First-principles data

Q: What does r²SCAN give for Fr2RaZn3F12 (space group R-3m, rhombohedral)?
A: The mean net atomic charge of Fr from Bader analysis is 0.97 e, the mean net atomic charge of Ra from Bader analysis is 1.78 e, the mean net atomic charge of Zn from Bader analysis is 1.67 e and the mean net atomic charge of F from Bader analysis is -0.73 e.

Task: estimate the r2SCAN+rVV10 result for Tl3Bi2PuTe6 (space group C2/m).
Answer: calculated VBM–CBM gap 0.6 eV

Q: What does r²SCAN give for Ba2PmSbO6 (space group Fm-3m, cubic)?
A: The E(VB) − E(VB−1) is 0.00 eV.

Q: What does r²SCAN give for CrPa8S17 (space group C2/m, monoclinic)?
A: The Cr local moment is 2.94 Bohr magnetons.

Q: What does r²SCAN give for Y3PdCu2 (space group Cmmm)?
A: The G-modulus is 34.5 GPa, the E-modulus is 90.6 GPa, the ν is 0.31, the ρ_calc is 6.59 g/cm³, the bulk modulus (K) is 81.1 GPa and the universal elastic anisotropy index is 0.00.

Task: estimate the r²SCAN result for CoAl6 (space group Cmcm).
Answer: CIELAB lightness 86, CIELAB a* (+ red, − green) 0.00, b* value 4 and chroma C* 4

Task: estimate the r²SCAN result for Zr4TcZn3 (space group P4/mmm).
Answer: CIELAB lightness 79, CIELAB a* (+ red, − green) -1, b* value 2 and chroma C* 3

Q: What does HSE06 give for Ba2SrTaO6 (space group C2/m, monoclinic)?
A: The calculated VBM–CBM gap is 0.3 eV.